Computed values

| Compound | Symmetry | lab value | Functional | Formation energy [eV/atom] |
|---|---|---|---|---|
| (C10H10N2)(C4O4) | P-1 | - | r2SCAN+rVV10 | -0.2 |
| C11H6Fe3N2O8S2 | P-1 | - | r2SCAN+rVV10 | -0.5 |
| iron nickel antimonide FeNi6Sb | P-6m2 | - | r2SCAN | -0.1 |
| Ba2Ca2BiAsO | I4mm | - | r2SCAN+rVV10 | -1.9 |
| Sm2(SeO3)3 | P-1 | Sm2(SeO3)3 (phase not stated): formation enthalpy -2921 kJ/mol, or -2.162 eV/atom (298 K, decomposition equilibrium temperature dependence) | r2SCAN | -2.0 |
| ordered Cs0.5Rb0.5CdSb | P4mm | - | r2SCAN+rVV10 | -0.5 |
| barium palladium zinc phosphide Ba2Pd6ZnP | R-3m | - | r2SCAN | -0.7 |
| francium lithium lead sulfide FrLiPbS2 | C2/m | - | r2SCAN+rVV10 | -1.1 |
| silver zirconium sulfide Ag2ZrS3 | Cc | - | r2SCAN | -0.9 |
| thallium gallium fluoride Tl2GaF8 | C2/m | - | r2SCAN | -2.3 |
| Sc3Au4Zn2Ga2 | P-3m1 | - | r2SCAN | -0.6 |
| Na3Sr3Bi2P | P-62m | - | r2SCAN+rVV10 | -0.9 |
| CsAgPSe3 | P2_1/c | - | r2SCAN+rVV10 | -0.6 |
| actinium manganese iodide AcMn2I8 | C2/m | - | r2SCAN+U+rVV10 | -1.0 |
| IrH7F12 | C2/m | - | r2SCAN+rVV10 | -1.7 |
| Y4CSe2S | P2/m | - | r2SCAN | -1.8 |